First-principles data

| Crystal | Space group | Case | Theory | Remark | Fermi contact hyperfine coupling of ¹⁷⁵Lu [MHz] | Anisotropic ¹⁷⁵Lu hyperfine constant b (A∥ = a + 2b) [MHz] |
|---|---|---|---|---|---|---|
| monoclinic HfO₂ | P2₁/c, No. 14 | Lu_{Hf}–F_{O} center, charge -1, spin 1/2, on the O site with 3 Hf at a mean 2.08 Å, about C1 symmetry, nucleus: Lu with 6 O at 2.14 to 2.32 Å and 1 F at 2.23 Å, part of the defect, 4.22 Å from the atom with the most spin | PBEsol on HSE06 geometries | the isotropic part lacks core polarization | 0.09 | 0.27 |